DFT results

Al₄Ni₂CoIr (space group Cm) by DFT (r2SCAN) → near-EF spin polarization -10.54 %, maximum spin magnetic moment on a single atom 1.175 μB